Compound & Space group & Case & Method & Remark & Result \\
\hline
WTe₂ & - & isolated sheet, two monolayers stacked with a 180° twist, tellurium over hollow sites & HSE06@PBE & doubtful: the step to a band edge, which was taken from another method's bands, may not hold here & computed band-gap energy 1.57 eV \\
Hf2ZrCB2 & P3m1 & - & PBEsol & - & ρ_calc 9.972 g/cm3; ⟨dNN⟩ 2.340 Å; lattice parameter a 3.345 Å; unit-cell parameter c 8.283 Å; B–neighbour distance averaged over the 6 closest atoms 2.401 Å \\
Nb₃Hg & Pm3̄n & - & SevenNet-0 (machine-learned potential) & - & volume 18.7 Å³/atom \\
HfZrNbN3 & P3m1 & - & PBEsol & doubtful: it includes the strain energy of another functional's geometry & heat of formation -1.80 eV atom⁻¹ \\
antifluorite Na2Se & Fm-3m & - & PBEsol & - & bulk elastic modulus 26 GPa \\
NaLaTiSnO₆ & P4/mmm & (2,2) superlattice & SevenNet-l3i5 (machine-learned potential) & - & heat of formation -2.55 eV atom⁻¹ \\
PdPtAs₄ & C2 & (2,2) superlattice & PBEsol & - & bulk elastic modulus 97 GPa \\
CuRuRhNiAl₄ & Pm & (2,2) superlattice & SCAN & - & computed band-gap energy 0.00 eV \\